PBEsol run on otherwise H-covered Si(110), band of the Si-H stretch of SiH bonded to three Si (the lower in wavenumber of 2 such; one mode per cell) at the reacting site after the step SiH3CH3(g) → SiH3* + CH3* (at two bonded surface atoms (bare Si and bare Si)), 1.3 nm² cell (remark: the product may have lower forms) finished: harmonic vibrational frequency = 2076 cm⁻¹
rev-vdW-DF2 run on alpha-cristobalite SiO2 (101) surface carrying 4.9 × 10¹⁴ single silanols/cm², band of the O-H stretch of weakly hydrogen-bonded OH bonded to Si (4 modes per cell) at the reacting site before the step O-MoOCl3* + H → O-MoOCl2* + HCl (earlier: MoOCl4 binds at O-H and loses Cl as HCl), 1.6 nm² surface cell (remark: such values missed their lab check in r2SCAN+rVV10) finished: mean harmonic wavenumber weighted by IR intensity = 3620 cm⁻¹
r2SCAN+rVV10 run on monoclinic HfO2(001) surface after amination, with 3.8 bridging NH2 per nm² and 3.8 bridging OH per nm², band of the O-H stretch of hydrogen-bonded OH bonded to two Hf and Mo (one mode per cell) at the reacting site after the step N-H* + MoO2Cl2 → N-MoO2Cl* + HCl, 1.1 nm² surface cell (remark: such values missed their lab check in r2SCAN+rVV10; the product may have lower forms) finished: harmonic vibrational frequency = 3613 cm⁻¹, harmonic band position after H → D exchange = 2627 cm⁻¹
rev-vdW-DF2 run on β-Si3N4(0001) with 6.0 NH2/nm² and 6.0 NH/nm², band of the less bonded N-H stretch of hydrogen-bonded NH2 bonded to Hf and Si (one mode per cell) at the reacting site after the step N-HfCl3* + NH3 → N-HfCl2(NH2)* + HCl (earlier: HfCl4 binds at N-H and loses Cl as HCl), 1.5 nm² surface cell (remark: such values missed their lab check in r2SCAN+rVV10; the product may have lower forms) finished: harmonic vibrational frequency = 3407 cm⁻¹